Ba2Ca2SiGeS8 (#6) was studied in DFT (r2SCAN), where its density equals 3.333 g/cm³, its mean distance to the nearest neighbour equals 2.389 Å, its lattice constant a equals 6.598 Å, its lattice constant b equals 6.732 Å, its lattice constant c equals 8.388 Å and its β of the conventional cell equals 107.8 °.
Within CAM-B3LYP, Cu2SiO3 (#36) (-1.6% isotropic strain within the (100) plane) is found to have a theoretical smallest direct gap of 6.102 eV.
Within SG4, Ta3Ir4Cu (#47) is found to have a volume of 15.0 Å³ per atom.
Within PET-MAD-S 1.6 (machine-learned potential), Pb3CdSe2Te2 (#160) is found to have an elastic constant C44 of 22.31 GPa, a Poisson's ratio (Hill average) of 0.333, a longitudinal speed of sound in a polycrystal of 2.907 km/s, a transverse speed of sound in a polycrystal of 1.456 km/s and an elastic Debye temperature of 155.6 K.
Within MACE-MPA-0 (machine-learned potential), Ga5Al2SbAs6 (#160) (under uniaxial strain of +1% in the [11-20] direction) is found to have a volume of 24.4 Å³ per atom.
Within PET-OMAD-S (machine-learned potential), bcc Au is found to have an energy relative to the fcc structure of 20.02 meV/atom.
Ti2GaGe3 (#38) was studied in DFT (r2SCAN), where its formation energy equals -0.46 eV per atom.
Within DFT-PBEsol, ZnBeSe2 (#122) (+1.5% shear, axes [110] and [001]) (remark: without LO-TO splitting) is found to have a highest zone-center phonon frequency of 523 cm⁻¹.
Within DFT-PBEsol, HgCu4 (#87) is found to have a bulk modulus of 146 GPa.
Within hybrid DFT (HSE06), Al6MoWCo4 (#139) is found to have a theoretical band gap of 0.00 eV.
Within SG4, MgSc2Sn (#123) is found to have an elastic constant C13 of 55.79 GPa, an elastic constant C33 of 97.00 GPa, an elastic constant C44 of 62.82 GPa, a Drude plasma energy (mean over directions) of 3.537 eV, a Drude plasma energy (in the basal plane) of 3.761 eV and a Drude plasma energy (along c) of 3.041 eV.
Within revTPSS, TiIn3 (#139) is found to have a formation energy of -0.13 eV per atom.